Task: estimate the r2SCAN+rVV10 result for a reconstruction of the fluorinated rutile TiO₂ (110) facet with terminally bound and bridging F atoms, after HF adsorption (7.0 molecules nm⁻²) (1.15 nm² cell) (remark: a rebuilt layer, which a real surface needn't reach; from a provisional projection; sensitive to the slab's thickness).
Answer: mean ICOHP of the intact back bonds to Ti before the modification (lifted surface O bonded to 2 H of the added atoms) -4.56 eV and mean ICOHP of the intact back bonds to Ti after the modification (lifted surface O bonded to 2 H of the added atoms) -2.79 eV